{"formula": "C₆H₁₀Cl₄N₄Pt", "sg": "P1̄", "xc": "HSE06+D3", "computed band gap Eg [eV]": 3.9}
{"formula": "ordered Ba₀.₅Ca₁.₅Rh₃Cu", "sg": "R3m", "case": "-3.6% uniaxial strain along [0001]", "xc": "DFT-HSE06", "computed band gap Eg [eV]": 0.0}
{"formula": "Ca₂CoZnO₆", "sg": "C2/m", "case": "on the lattice of Ca2IrZnO6", "xc": "DFT (LDA)", "computed band gap Eg [eV]": 0.0}
{"formula": "SbSeCl", "sg": "C2", "xc": "rVV10", "computed band gap Eg [eV]": 0.2}
{"formula": "BaPbHf2O6", "sg": "Pmm2", "xc": "HSE06@PBE", "computed band gap Eg [eV]": 5.0}
{"formula": "ZrPdSi", "sg": "Pnma", "case": "+4.5% biaxial strain in the (001) plane", "xc": "AM05", "computed band gap Eg [eV]": 0.0}
{"formula": "CaPdPtGe₂", "sg": "I4̄m2", "xc": "HSE12", "computed band gap Eg [eV]": 0.0}
{"formula": "Na₂CdGeS₄", "sg": "I4̄2m", "xc": "vdW-DF3-opt2", "computed band gap Eg [eV]": 1.4}
{"formula": "Co₅Al₆", "sg": "Immm", "xc": "HSE12s", "computed band gap Eg [eV]": 0.0}
{"formula": "Pt₄Au₃Sn", "sg": "I4/mmm", "case": "on the lattice of Pt4Cu3Sn", "xc": "AM05", "computed band gap Eg [eV]": 0.0}
{"formula": "Ti5ZnCd2", "sg": "I4/mmm", "xc": "DFT-PBEsol", "computed band gap Eg [eV]": 0.0}
{"formula": "LiVRuSi", "sg": "F4̄3m", "xc": "DFT-HSE06", "computed band gap Eg [eV]": 1.0}